formula; symmetry; case; theory; remark; result
monoclinic (P21/c) Hf0.5Zr0.5O2 with In on 12.5% of the cation sites and Ta on 12.5% of the cation sites; -; stress-free, one quasi-random Hf12Zr12In4Ta4O64 cell; r²SCAN+rVV10; -; "monoclinic angle 98.9 degrees; volume per cation site 34.44 Å³"
pristine TiN(100); -; "reaction Mo(cht)(CO)3 → C10H7MoO3* + H* (by C-H scission, with the H going to the surface's N; Mo(cht)(CO)3 = tricarbonyl(cycloheptatriene)molybdenum), 1.16 nm² cell, gas at 10 Pa"; transition-state theory on optB88-vdW//r²SCAN+rVV10; "r2SCAN+rVV10 missed its lab check on sticking probabilities; the adsorbed molecule has a nearly broken bond; with estimated vibrations"; log10 of the rate constant of the reaction from the adsorbed state in s⁻¹ (250 °C) -5.2
a free-standing (-111) film of 6 cation layers cut from monoclinic (P21/c) ZrO2; -; bare, doped with 2 N for O and 1 O vacancy per 44 Å² cell, dopants in the outermost cation layer; LDA on r²SCAN+rVV10 geometries; the same calculation in r2SCAN+rVV10 missed its lab check; segregation energy from the film's middle (negative if favorable) -0.535 eV per N
a-InGaZnO (In:Ga:Zn = 2:2:1); -; "Ga atom (bonded to 4 O; 2.45 Å from the defect) at interstitial H (charge -1; as H on metal; nearest metals In at 1.7 Å, Ga at 2.5 Å, Ga at 2.6 Å, Ga at 3.3 Å and Ga at 3.3 Å)"; HSE06 on r²SCAN geometries; "such values missed their lab check; a learned potential made the glass; the structure isn't a minimum in HSE06; usually not the lowest form at this charge"; quadrupole coupling C_Q of ⁷¹Ga -26.0 MHz
non-crystalline Si3N4 with 4.3 surface NH2 and 4.3 surface NH per square nanometer; -; "HfCl4 adsorbed on a full inhibitor layer of HCOOH (bound by HCOOH + NH2* → CHO2* + NH3; 4.3 per nm²), less one molecule per cell,, 1.16 nm² cell"; r²SCAN+rVV10; "not checked against measurements; one patch of a glass that a learned potential made; the slab has a lower form"; molecular adsorption energy (negative if bound) -1.58 eV
freestanding (-111)-oriented monoclinic HfO2 (P21/c) thin film with a thickness of 6 cation layers; -; bare, doped with 1 Nb for Hf and 1 N for O per 44 Å² cell, dopants in the second cation layer; r²SCAN+rVV10; not checked against measurements; "solution energy (taking up monoclinic NbON and giving off monoclinic HfO2) 0.412 eV per Nb; change on doping in the vacuum-level step (face near the dopants minus far face) 0.15 eV"
monoclinic HfO2; -; substitutional F on the O site paired with substitutional Al on the Hf site (F_O–Al_Hf), charge +1, spin 1/2, on the O site with 3 Hf at a mean 2.08 Å, about C1 symmetry, nucleus: Hf with 6 O at 2.02 to 2.23 Å and 1 F at 2.21 Å, 2.19 Å from the atom with the most spin; DD-PBE0 on HSE06 geometries; "a lower, rearranged state exists; the isotropic part lacks core polarization"; "isotropic ¹⁷⁷Hf hyperfine coupling a -12.9 MHz; axial ¹⁷⁷Hf hyperfine coupling b (A∥ = a + 2b) 0.90 MHz"
0°-aligned WSe2 bilayer undergoing interlayer slip from AbA-BcB to AbA-CaC stacking; -; at -2% biaxial strain, sites lettered from the bottom, anions in capitals; HSE06-D3(BJ) on r²SCAN+rVV10 geometries; not checked against measurements; "change in the electrostatic potential step (vacuum above minus below) 75.6 mV; switchable 2D polarization (half the magnitude of the change in the vertical dipole per area) 0.335 pC/m"
the reaction CH2CNH* → CH2CN* + H* on Cu(111); -; -; rev-vdW-DF2; this method missed its lab check; "activation barrier from the adsorbed reactant 0.80 eV; energy of the transition state relative to the gas-phase reactant 0.02 eV"
isolated neutral Fe–Se diatomic system; -; lowest electronic state found, relative to the separate atoms; scalar-relativistic CCSD(T); not checked against measurements; "interaction energy (1.6 Å apart) 3.370 eV; interaction energy (1.8 Å apart) -0.986 eV; interaction energy (2 Å apart) -2.346 eV"
hydrogenated amorphous silicon carbide (a-SiC:H, 42 at.% H, Si40C44H60 cell); -; reaction Si-C + NH3 → Si-NH2 + H-C of one molecule with one Si-C bond, at one 1.88 Å bond picked as typical, with the attacked Si bonded to 4 C, and the leaving C to 2 H and 2 Si at angles of 107°, 108° and 111° to the bond; r²SCAN+rVV10; the glass is a bond-switching model; "zero-point correction to the energy of the molecule beside the bond before it reacts (relative to the free gas and the empty glass) 0.05 eV; zero-point correction to the transition-state energy (relative to the free gas and the empty glass) 0.08 eV; zero-point correction to the reaction energy (from the free gas and the empty glass) 0.14 eV"
wurtzite GaN with Y on 33.3% of the cation sites; -; stress-free, one quasi-random Ga32Y16N48 cell, single domain; r²SCAN; not checked against measurements; "piezoelectric constant e33 1.81 C/m²; piezoelectric constant e31 -0.67 C/m²; piezoelectric constant e15 -0.35 C/m²; piezoelectric constant e31,f of a clamped film -1.64 C/m²"
corundum (Al2O3); -; Cr in an interstitial position (Cr_i), with the pure elements as reservoirs; rev-vdW-DF2 with HSE06 band edges; "a lower state may be missing; not checked against measurements"; "formation energy with Fermi level in mid gap 5.51 eV; most stable charge with Fermi level in mid gap 2 e"
gas-phase reaction HfCl3(OSiH3) → HfCl3 + OSiH3; -; -; a collision-limit estimate on ωB97M(2)//PBE0-D3(BJ); not checked against measurements; "log10 of an upper bound on the high-pressure rate constant in s⁻¹ (200 °C) -46.1; log10 of an upper bound on the high-pressure rate constant in s⁻¹ (300 °C) -34.8; log10 of an upper bound on the high-pressure rate constant in s⁻¹ (400 °C) -26.8"
carbon-doped oxide (SiCOH) with one CH3 per Si (amorphous Si22C22O33H66 model); -; reaction Si-O + HCl → Si-Cl + H-O of one molecule with one Si-O bond, at the bond with the lowest transition state found; rev-vdW-DF2 on r²SCAN+rVV10 geometries; "barely checked against measurements; the glass is a bond-switching model; probably about 0.2 eV too low, to judge by coupled cluster on molecules"; activation barrier (from the molecule's lowest state beside the bond) 1.24 eV
gaseous TiCl2(NEtMe)⁺; -; singlet, rearranged, cation of: dichloro(ethylmethylamido)titanium; ωB97X-D3(BJ); -; zero-point energy 3.101 eV
vacancy-compensated Sc-doped Pca2₁ Hf0.5Zr0.5O2, Sc on 12.5% of cation sites and vacancies on 3.12% of O sites; -; (001) film at 0% biaxial strain, one quasi-random Hf14Zr14Sc4O62 cell, single domain, axis 1 the long one and 3 along the polarization as counted from fluorite; PBEsol; not checked against measurements; "elastic constant C44 66 GPa; elastic constant C55 58 GPa; elastic constant C66 89 GPa"
CNH adsorbed on Si-terminated CoSi2(111); -; -; rev-vdW-DF2; this method missed its lab check; formation energy (against CH4(g), NH3(g) and H2(g)) 2.14 eV
ordered inverse spinel Zn2SnO4; P4122, No. 91; substitutional Bi on the Zn site (Bi_Zn), on the 4c site with 4 O neighbours at a mean 1.99 Å; r²SCAN with HSE06 band edges; "spin-orbit coupling matters here, and is left out; the host's gap may be too narrow"; "transition level above valence band (+2/+1) 0.82 eV; transition level below conduction band (+2/+1) 2.45 eV"
reaction C2H2* → 2 CH* on N-terminated ε-TaN(10-11); -; -; optB88-vdW//rev-vdW-DF2; "the same calculation in rev-vdW-DF2 missed its lab check; a much lower path may exist"; "activation barrier from the adsorbed reactant 2.28 eV; energy of the transition state relative to the gas-phase reactant -1.31 eV"
Si adatom on the CsCl-type RuSi(210) surface with Si termination; -; ideal cut, lowest-energy termination; r²SCAN; "not checked against measurements; this ideal face wouldn't be stable in equilibrium"; effective formation energy (against the bulk, stoichiometric crystal at 300 °C) -0.59 eV
gas-phase dissociative ionization e⁻ + AlH(OEt) → AlH⁺ + OEt + 2 e⁻; -; -; ωB97M-V//ωB97X-D3(BJ); "not checked against measurements; a structure keeps a stray imaginary mode"; thermochemical threshold energy at 0 K 11.41 eV
rutile TiO2 with 1 Gd for Ti and 1 Ta for Ti in 8 formula units; -; lowest arrangement found, stress-free, space group P1, the ideal rutile cell's axes a ≤ b; PBEsol on r²SCAN+rVV10 geometries; this method missed its lab check; "optical permittivity along a 6.19; optical permittivity along b 6.17; optical permittivity along c 7.21"
diamond cubic Si; -; H in an interstitial position paired with substitutional Ge (H_i–Ge_Si), charge 0, spin 1/2, about C3v symmetry, nucleus: Si with 4 Si at 2.34 to 2.36 Å, 5.66 Å from the atom with the most spin, mean of 3 alike; r²SCAN on HSE06 geometries; "this charge is never the stable one; probably depends on the cell's size; the isotropic part lacks core polarization"; "isotropic ²⁹Si hyperfine coupling a -28.9 MHz; axial ²⁹Si hyperfine coupling b (A∥ = a + 2b) -1.01 MHz"
the aqueous equilibrium [NbF4(OH)(H2O)] ⇌ [NbOF4(H2O)]⁻ + H⁺; -; -; LC-ωPBE-D3(BJ)/SMD//B3LYP-D4 with no outer waters and a literature proton hydration energy; "the same calculation in ωB97M-V/SMD missed its lab check; the method's mean absolute error on like measurements is 4.1 log units"; pKa at 25 °C -4.6
Ta(N(CH3)2)2/Al3Ta(110) (Al-terminated); -; -; RPBE//rev-vdW-DF2; the same calculation in rev-vdW-DF2 missed its lab check; formation energy (against Ta(s), CH4(g), NH3(g) and H2(g)) 4.69 eV
H3O⁺-mediated Ga–As bond hydrolysis in GaCl2(H2O)–AsH2 (GaAs cluster model) in aqueous solution; -; 3 further explicit waters, etchant at 1 mol/L, hydrolysis; r²SCAN-D4/SMD//B3LYP-D4; "this method missed its lab check; includes the metal's uptake of water; the metal may hold too few waters"; "Gibbs energy of the reactant complex relative to the separated reactants (25 °C) 21.8 kJ/mol; Gibbs energy of the first transition state relative to the separated reactants (H transfer, 25 °C) 49.8 kJ/mol; Gibbs energy of the intermediate relative to the separated reactants (with the bond whole and no new group other than water on the metal, 25 °C) 28.3 kJ/mol; Gibbs energy of the product complex relative to the separated reactants (25 °C) 15.5 kJ/mol"
InGaZnO4 in a low-density amorphous state at 5.53 g/cm³; -; "Zn atom (neighbours O at 1.87 and 1.98 Å; nearest metal Ga at 2.96 Å; 1.67 Å from the defect) with the most spin in its sphere at an O vacancy (charge +1; the missing O was bonded to 2 In, 1 Ga and 1 Zn; nearest metals Zn at 1.7 Å, Ga at 1.9 Å, In at 2.3 Å, In at 2.7 Å and Zn at 3.8 Å)"; HSE06 on r²SCAN geometries; "not checked against measurements; a learned potential made the glass; the isotropic part lacks core polarization; this form is never the stable one in HSE06"; "isotropic ⁶⁷Zn hyperfine coupling 439 MHz; principal ⁶⁷Zn hyperfine value (smallest in size) 428 MHz; principal ⁶⁷Zn hyperfine value (middle in size) 428 MHz; principal ⁶⁷Zn hyperfine value (largest in size) 461 MHz"
SiBr2I on Si-terminated HfSi(210) (b < c < a setting); -; -; r²SCAN+rVV10//rev-vdW-DF2; the same calculation in rev-vdW-DF2 missed its lab check; formation energy (against HBr(g), SiH4(g), HI(g) and H2(g)) -4.61 eV
the reaction CH3CH2CH2CH2* → CH3CH2CHCH2* + H* on Ir(211); -; -; harmonic transition-state theory on rev-vdW-DF2; this method missed its lab check on barriers; "log10 of the forward rate constant in s⁻¹ (200 °C) 12.0; log10 of the forward rate constant in s⁻¹ (300 °C) 12.1; log10 of the forward rate constant in s⁻¹ (400 °C) 12.2; log10 of the backward rate constant in s⁻¹ (300 °C, per site at unit coverages) 4.2"
SiHCH3 on the Co/Si-terminated (100) surface of CoSi; -; -; rev-vdW-DF2; some starts fell apart, so it may be short-lived; "shortest bond from adsorbate Si to surface Co 2.23 Å; shortest bond from adsorbate Si to surface Si 2.32 Å; shortest bond from adsorbate H to surface Co 1.58 Å; C-H bond length within the adsorbate 1.10 Å; C-Si bond length within the adsorbate 1.87 Å; Si-H bond length within the adsorbate 1.79 Å"
Ru(0001) slab, initially bare, with F surface coverage of 23.8 atoms per square nanometre; -; removal of one surface atom as RuF4(g), 0.76 nm² cell; r²SCAN+rVV10; "not checked against measurements; a rebuilt layer, which a real surface needn't reach; an upper bound"; removal energy (at the easiest site found, with any ligands taken from the surface) 2.07 eV